Computed values

transition-state theory on optB88-vdW//r2SCAN+rVV10 predicts that dimethylbis(methylcyclopentadienyl)hafnium adsorbed on a full inhibitor layer of (dimethylamino)trimethylsilane (bound by SiMe3(NMe2) + H* → SiC3H9* + C2H7N; 2.8 per nm²), less one molecule per cell, on a-SiO2 with an OH site density of 4.1 sites/nm² (1.45 nm² cell) (remark: not checked against measurements; one patch of a glass that a learned potential made; the slab has a lower form; with estimated vibrations) has an Arrhenius activation energy E_a,des for desorption of the intact molecule, T = 250 °C of 1.01 eV, a log10 of the rate coefficient for molecular desorption in s⁻¹ at 150 °C of 6.3, a log10 of the rate coefficient for molecular desorption in s⁻¹ at 250 °C of 8.6 and a log10 of the rate coefficient for molecular desorption in s⁻¹ at 350 °C of 10.2.
a collision-limit estimate on ωB97M(2)//PBE0-D3(BJ) gives the gas-phase reaction ReO3(NEtMe) → ReO3 + NEtMe (remark: not checked against measurements) a log10 of the upper limit to the high-pressure-limit rate constant (s⁻¹) at 200 °C of -20.3, a log10 of the upper limit to the high-pressure-limit rate constant (s⁻¹) at 300 °C of -13.4 and a log10 of the upper limit to the high-pressure-limit rate constant (s⁻¹) at 400 °C of -8.5.